compound  space group  system  theory  remark  result
GdPdSb2  #129  -  r2SCAN  -  volume 23.9 Å³ per atom
PtSnSe4  #10  -  r2SCAN+rVV10  -  mean phonon frequency (Pt) 144 cm-1; mean phonon frequency (Sn) 138 cm-1; mean phonon frequency (Se) 161 cm-1
YAl  #63  -  r2SCAN  -  vibrational free energy (50 K) 32 meV/atom; vibrational free energy (100 K) 29 meV/atom; vibrational free energy (200 K) 11 meV/atom; vibrational free energy (298 K) -18 meV/atom; vibrational free energy (600 K) -149 meV/atom; vibrational free energy (1000 K) -382 meV/atom
kesterite copper magnesium tin selenide  -  conduction-band electrons  HSE06 + spin-orbit coupling  -  Seebeck coefficient at 300 K (doping 1e+18 per cm³) -236 μV/K; Seebeck coefficient at 300 K (doping 1e+19 per cm³) -86 μV/K; Seebeck coefficient at 300 K (doping 1e+20 per cm³) -54 μV/K
CaLaNS  #160  evaluated at temperature T = 300 K  r2SCAN  -  frequency below which heat is carried (50%) 68 cm-1; frequency below which heat is carried (90%) 163 cm-1
IrSbSe  #29  hole transport  r2SCAN + spin-orbit coupling  The undoped crystal's own electrons and holes change the coefficient by 10 μV/K or more up to 10¹⁸ per cm³ at 900 K, and the second set's often at heavier doping and lower temperature too. Those values hang on the gap, and on giving electrons and holes the same relaxation time. r2SCAN usually makes a gap too narrow. HSE06 gives these bands a gap of 1.55 eV  Seebeck coefficient at 900 K (doping 1e+18 per cm³) 647 μV/K; Seebeck coefficient at 900 K (doping 1e+19 per cm³) 571 μV/K; Seebeck coefficient at 900 K (doping 1e+20 per cm³) 375 μV/K; Seebeck coefficient at 900 K (doping 1e+21 per cm³) 182 μV/K
K3Tm(PO4)2  #11  -  r2SCAN  -  rms displacement along one axis at 298 K (K) 0.111 Å; rms displacement along one axis at 298 K (Tm) 0.076 Å; rms displacement along one axis at 298 K (P) 0.072 Å; rms displacement along one axis at 298 K (O) 0.102 Å
Pr4Si3S12  #161  evaluated at temperature T = 300 K  r2SCAN  -  lattice thermal conductivity 0.56 W/(m K); isotopically pure lattice thermal conductivity 0.57 W/(m K); lattice thermal conductivity in 100 nm grains 0.52 W/(m K); lattice thermal diffusivity 0.35 mm²/s; isochoric heat capacity 1.60 MJ/(m³ K); heat capacity weighted anharmonic linewidth percent of frequency 3.2
SrSnO3 (strontium tin oxide)  #74  conduction-band electrons  r2SCAN + spin-orbit coupling  -  Seebeck coefficient at 600 K (doping 1e+18 per cm³) -443 μV/K; Seebeck coefficient at 600 K (doping 1e+19 per cm³) -250 μV/K; Seebeck coefficient at 600 K (doping 1e+20 per cm³) -91 μV/K
Ba2Ta2O7  #63  -  r2SCAN  -  electronic permittivity 4.32; refractive index 2.08; birefringence 0.118; reflectance below the gap 0.123; electronic polarisability 20.4 Å³ per formula unit; highest polar longitudinal frequency 869 cm-1
Cu2Cr3SnS8  #166  -  r2SCAN  -  calculated band gap with spin-orbit coupling 0.00 eV
CaCu4Al8  #139  -  r2SCAN  -  phonon energy below which half of the resistivity at 77 K lies 16 meV